defect chalcopyrite cadmium aluminum selenide (I-4) | DFT-r2SCAN | r2SCAN electronic dielectric constant: 5.61
α-magnesium chloride | DFT-r2SCAN | ρ: 2.26 g/cc | cohesive energy of the solid: 3.60 eV atom⁻¹; vs expt.: density 2.333 g/cm³ (chloromagnesite, X-ray), cohesive energy 3.54 eV per atom (heats of formation)